DFT results

Formula, Symmetry, System, Functional, Remark, Result
TaMo, Cmmm, biaxially strained by +2.25% in the (100) plane, EAM (force field), -, strain energy per atom 16.93 meV atom⁻¹; average of the two in-plane principal stresses (tension taken as positive) 7.141 GPa
KAlF4, I-4m2, +1.5% shear strain between [100] and [001], PBE, -, strain energy per atom 0.030 meV atom⁻¹; shear stress 0.024 GPa
rock-salt ZrN, Fm-3m, -, PBE, without LO-TO splitting, maximum zone-center phonon frequency (no LO-TO splitting) 480 cm-1
AgMnCu2F7, C2/m, -, PBE+U, -, magnetization M 0.57 Bohr magnetons per atom